Computed values

Task: estimate the r2SCAN+rVV10//rev-vdW-DF2 result for MoCl$_{4}$ adsorbed on Mo(110) with a precoverage of 3.6 C$_{2}$H$_{5}$ nm⁻² (periodic surface cell of 1.12 square nanometres) (remark: the same calculation in rev-vdW-DF2 missed its lab check on clean surfaces; it may split as it lands; an adsorbed state may be short-lived).
Answer: E$_{ads}$ − E$_{ads}$(clean surface), positive if weaker 1.00 eV

Task: estimate the optB88-vdW//rev-vdW-DF2 result for RhCl(CO)$_{2}$ adsorbed on Rh(211) with a precoverage of 7.5 CO nm⁻² (periodic surface cell of 1.07 square nanometres) (remark: the same calculation in rev-vdW-DF2 missed its lab check on clean surfaces; an adsorbed state may be short-lived; it may split as it lands).
Answer: E$_{ads}$ − E$_{ads}$(clean surface), positive if weaker 0.97 eV

Q: What does r2SCAN+rVV10//rev-vdW-DF2 give for Al(CH3)2Cl adsorbed on Al-terminated RuAl(100) precovered with 2.5 Me-amd per nm² (1.61 nm² cell, Me-amd: N,N'-dimethylacetamidinate) (remark: the same calculation in rev-vdW-DF2 missed its lab check on clean surfaces; the clean surface's cell may differ in width)?
A: The E$_{ads}$ − E$_{ads}$(clean surface), positive if weaker is 0.29 eV.

Q: What does r2SCAN+rVV10//rev-vdW-DF2 give for Ni(CO)$_{4}$ on the Ni/Si-terminated (111) surface of NiSi at an initial Cl coverage of 5.2 atoms nm⁻² (periodic surface cell of 1.16 square nanometres) (remark: the same calculation in rev-vdW-DF2 missed its lab check on clean surfaces; an adsorbed state may be short-lived; it binds differently on the clean surface)?
A: The E$_{ads}$ − E$_{ads}$(clean surface), positive if weaker is 1.04 eV.

Task: estimate the r2SCAN+rVV10//rev-vdW-DF2 result for CO$_{2}$ adsorbed on Ir(211) with a precoverage of 9.1 CO nm⁻² (periodic surface cell of 1.09 square nanometres) (remark: the same calculation in rev-vdW-DF2 missed its lab check on clean surfaces; it binds differently on the clean surface).
Answer: E$_{ads}$ − E$_{ads}$(clean surface), positive if weaker 0.51 eV

Task: estimate the rev-vdW-DF2 result for SiHI$_{2}$ on Si-terminated tetragonal MoSi$_{2}$(112) with 1.8 C$_{6}$H$_{6}$ nm⁻² preadsorbed (periodic surface cell of 1.65 square nanometres) (remark: this method missed its lab check on clean surfaces; an adsorbed state may be short-lived; the clean surface's cell may differ in width).
Answer: E$_{ads}$ − E$_{ads}$(clean surface), positive if weaker 0.08 eV

Task: estimate the r2SCAN+rVV10//rev-vdW-DF2 result for the Ti(CH$_{3}$)Cl$_{3}$ adsorbate on the Al termination of Al$_{3}$Ti(110) with an existing C$_{2}$H$_{5}$ adlayer (5.7 C$_{2}$H$_{5}$ nm⁻²) (periodic surface cell of 1.4 square nanometres) (remark: the same calculation in rev-vdW-DF2 missed its lab check on clean surfaces; an adsorbed state may be short-lived; it binds differently on the clean surface).
Answer: E$_{ads}$ − E$_{ads}$(clean surface), positive if weaker 1.94 eV

Q: What does RPBE//rev-vdW-DF2 give for atomic N adsorbed on Ru(0001) precovered with 1.3 cod per nm² (1.59 nm² cell, cod: 1,5-cyclooctadiene) (remark: the same calculation in rev-vdW-DF2 missed its lab check on clean surfaces; the clean surface's cell may differ in width)?
A: The E$_{ads}$ − E$_{ads}$(clean surface), positive if weaker is 0.06 eV.

Q: What does rev-vdW-DF2 give for Co(acac)2 adsorbed on Si-terminated CoSi2(111) precovered with 4.0 CH3 per nm² (1.49 nm² cell, acac: acetylacetonate) (remark: this method missed its lab check on clean surfaces; the surface itself rearranges; it binds differently on the clean surface)?
A: The E$_{ads}$ − E$_{ads}$(clean surface), positive if weaker is 0.40 eV.

Task: estimate the rev-vdW-DF2 result for SiH$_{2}$I adsorbed on the Si-terminated NbSi$_{2}$(10-12) surface pre-covered by 9.1 Cl nm⁻² (periodic surface cell of 1.53 square nanometres) (remark: this method missed its lab check on clean surfaces; the surface itself rearranges; the layer rearranges into a higher form than its reference, and a lower one may exist; a bond is so stretched that an adsorbate may be little more than its pieces; the layer has a lower arrangement that the search missed; the search may have missed a lower arrangement of the layer; may include a further rebuilding of the surface; the clean surface was searched harder than the layer).
Answer: E$_{ads}$ − E$_{ads}$(clean surface), positive if weaker 1.13 eV

Q: What does rev-vdW-DF2 give for Pt(CH2CHCH2)2 adsorbed on Si-terminated PtSi(011) (axes b < a < c) precovered with 3.8 N(CH3)2 per nm² (periodic surface cell of 1.58 square nanometres) (remark: this method missed its lab check on clean surfaces; it binds differently on the clean surface)?
A: The E$_{ads}$ − E$_{ads}$(clean surface), positive if weaker is 2.05 eV.

Q: What does RPBE//rev-vdW-DF2 give for Al(N(CH3)2)3 adsorbed on Al-terminated θ-CuAl2(001) precovered with 3.3 (Cp) per nm² (periodic surface cell of 1.83 square nanometres) (remark: the same calculation in rev-vdW-DF2 missed its lab check on clean surfaces; it binds differently on the clean surface)?
A: The E$_{ads}$ − E$_{ads}$(clean surface), positive if weaker is 1.61 eV.

Task: estimate the rev-vdW-DF2 result for Al(CH3)3 adsorbed on Al/Sc-terminated Al3Sc(111) precovered with 2.5 Me-amd per nm² (2.03 nm² cell, Me-amd: N,N'-dimethylacetamidinate) (remark: this method missed its lab check on clean surfaces; the layer rearranges into a higher form than its reference, and a lower one may exist; the clean surface's cell may differ in width).
Answer: E$_{ads}$ − E$_{ads}$(clean surface), positive if weaker 0.05 eV

Q: What does RPBE//rev-vdW-DF2 give for Ta(CH3)3Cl2 adsorbed on Al-terminated Al3Ta(110) precovered with 17.9 Ta per nm² (1.4 nm² cell) (remark: the same calculation in rev-vdW-DF2 missed its lab check on clean surfaces; it may split as it lands; it binds differently on the clean surface)?
A: The E$_{ads}$ − E$_{ads}$(clean surface), positive if weaker is -3.68 eV.

Task: estimate the optB88-vdW//rev-vdW-DF2 result for SiH$_{3}$CH$_{3}$ on the Co/Si-terminated (100) surface of CoSi at an initial Cl coverage of 8.5 atoms nm⁻² (periodic surface cell of 1.17 square nanometres) (remark: the same calculation in rev-vdW-DF2 missed its lab check on clean surfaces; the surface itself rearranges; it may split as it lands; it binds differently on the clean surface).
Answer: E$_{ads}$ − E$_{ads}$(clean surface), positive if weaker 0.74 eV